First-principles data

## gas-phase reaction [WH5]2 → 2 WH5
a collision-limit estimate on ωB97M-V//PBE0-D3(BJ) results
remark: not checked against measurements; unsure, as CCSD(T) disagrees
upper-limit estimate of log10(k<sub>∞</sub> / s⁻¹) at T = 200 °C: -18.9
upper-limit estimate of log10(k<sub>∞</sub> / s⁻¹) at T = 300 °C: -12.2
upper-limit estimate of log10(k<sub>∞</sub> / s⁻¹) at T = 400 °C: -7.5